{"formula": "MgRhIr2O8", "sg": "Immm", "case": "(010) surface", "xc": "r2SCAN", "work function [eV]": 6.47}
{"formula": "Ti8N7", "sg": "Fm-3m, No. 225", "xc": "r2SCAN", "density [g/cm³]": 5.29, "energy above competing phases [meV/atom]": 18, "cohesive energy [eV/atom]": 6.59, "states at Fermi level [per eV per atom]": 0.64}